First-principles data

B4 magnesium sulphide
functional: hybrid DFT (HSE06)
bulk modulus B: 59 GPa
experimental value: MgS (Fm-3m): bulk modulus 78.9 GPa

hexagonal Fe-Pt-Ni compound Fe₄PtNi in P6/mmm, #191
functional: PET-OMat-S (machine-learned potential)
bulk modulus B: 332 GPa

tetragonal Fe-Ir-Zn-Ga compound FeIr₄ZnGa₂ in P4/mmm, #123
functional: DFT (LDA)
bulk modulus B: 269 GPa

monoclinic Cu-Ru compound CuRu₄ in C2/m, #12
functional: PET-OMAD-S (machine-learned potential)
bulk modulus B: 257 GPa

tetragonal Ta₂Zr₂In₂AlGa in P4mm, #99, 1/1 superlattice
functional: PET-OMAD-S (machine-learned potential)
bulk modulus B: 125 GPa

CrHfCN in Pmma, 2 + 2 superlattice
functional: DFT-PBEsol
bulk modulus B: 245 GPa

rhombohedral CdTi₂Si (cadmium titanium silicide) in R3̄m, #166
functional: PET-OMAD-S (machine-learned potential)
bulk modulus B: 81 GPa

monoclinic Ca₂ZnCdP₂ (calcium zinc cadmium phosphide) in P2/m, #10, 2/2 superlattice
functional: DFT-PBEsol
bulk modulus B: 60 GPa

hexagonal Pu-Ga-Sn compound PuGaSn in P6/mmm, #191, 1/1 superlattice
functional: PET-OMat-S (machine-learned potential)
bulk modulus B: 57 GPa

trigonal Zr-V-Pt-Ga compound ZrVPt₄Ga₂ in P3̄m1, #164, 2/2 superlattice
functional: DFT-PBEsol
bulk modulus B: 205 GPa

orthorhombic Ta-Ti-W compound TaTiW₂ in Pmmm, #47, 3/3 superlattice
functional: EAM (force field)
bulk modulus B: 234 GPa

tetragonal SrMg₂SnGe (strontium magnesium tin germanide) in P4/mmm, #123, 2/2 superlattice
functional: PET-OMat-S (machine-learned potential)
bulk modulus B: 40 GPa

trigonal AlGaN₂ (aluminum gallium nitride) in P3m1, #156, 2/2 superlattice
functional: PET-MAD-S 1.6 (machine-learned potential)
bulk modulus B: 193 GPa

orthorhombic Hf-In compound Hf₄In in Immm, #71
functional: PET-OMat-S (machine-learned potential)
bulk modulus B: 99 GPa

tetragonal Ta-W-Al compound Ta₂WAl in P4/mmm, #123
functional: PET-OMat-S (machine-learned potential)
bulk modulus B: 196 GPa

rhombohedral Cu₃Ni₃C₂ (copper nickel carbide) in R3̄, #148, 2/2 superlattice
functional: PET-OMat-S (machine-learned potential)
bulk modulus B: 146 GPa

hexagonal Hf₃Zr₃MnInBi in P6̄, #174, 1/1 superlattice
functional: MACE-MPA-0 (machine-learned potential)
remark: doubtful: it relaxed to a cell whose proportions differ from the given one's by over 8%
bulk modulus B: 101 GPa

hexagonal Zr-Au-Ga compound ZrAuGa in P6₃/mmc, #194
functional: DFT-PBEsol
bulk modulus B: 140 GPa

orthorhombic La₂ZrTiSiGe in P222₁, #17, 1/1 superlattice
functional: MACE-MPA-0 (machine-learned potential)
bulk modulus B: 56 GPa

orthorhombic Ta-Mo-W compound Ta₂Mo₃W₃ in Pmmn, #59, 2/2 superlattice
functional: EAM (force field)
bulk modulus B: 266 GPa

tetragonal In₂BrCl in P4/mmm, #123, 1/1 superlattice
functional: PET-OMat-S (machine-learned potential)
bulk modulus B: 16 GPa

monoclinic Ba₃SrCa₄Si₄ (barium strontium calcium silicide) in Pm, #6
functional: PET-OMat-S (machine-learned potential)
bulk modulus B: 32 GPa

HfTi2AlN in Cmcm
functional: PET-OMat-S (machine-learned potential)
bulk modulus B: 140 GPa

tetragonal Ir-Pt-Ni compound Ir₂PtNi in I4̄m2, #119
functional: DFT-PBEsol
bulk modulus B: 326 GPa